Crystal & Space group & System & Method & Result \\
\hline
Ca2SbCl & P3m1 & - & PET-OMat-S (machine-learned potential) & formation energy per atom -1.5 eV per atom \\
AlCoPd2 & P3m1, #156 & at 2.5 gigapascals & DFT-LDA & DOS near E_F (about ±0.2 eV) 0.967 states/eV per atom; average electron speed at the Fermi level 2.834 10⁵ m/s; DOS spin polarization near E_F -44.98 %; largest atomic spin magnetic moment 1.074 μB \\
Al2BiLaO6 & I-42m, #121 & +1.5% strain along the [100] axis, no transverse cell relaxation & DFT (PBEsol) & average electron effective mass 0.30 m_e \\
Sn2ZrSiO8 & P3m1, #156 & - & PW91 & hole effective mass m_h* harmonically averaged over directions 3.017 m_e \\